Formula; Symmetry; Case; Method; Result
SnPt2SSe5; -; sheet, -0.5% uniaxial strain in its plane, at right angles to a shortest lattice vector; MACE-MPA-0 (machine-learned potential); "energy relative to the unstrained cell 0.197 meV/atom; uniaxial stress, positive in tension -0.315 N/m"
4H-silicon carbide; P6₃mc, #186; +1.5% biaxial (0001) strain at constant perpendicular cell length; PET-OMat-S (machine-learned potential); "energy relative to the unstrained cell 8.329 meV/atom; mean in-plane stress, positive in tension 8.175 GPa"
BaSrSi₄; I4̄m2, #119; under biaxial strain of +1.5% in the (001) plane; PET-OMAD-S (machine-learned potential); "energy relative to the unstrained cell 2.985 meV/atom; mean in-plane stress, positive in tension 1.286 GPa"
Cu₄Cl₃Br; P3m1, #156; uniaxially strained by +2.4% along [11̄00]; GGA-PBEsol; energy relative to the unstrained cell 0.930 meV/atom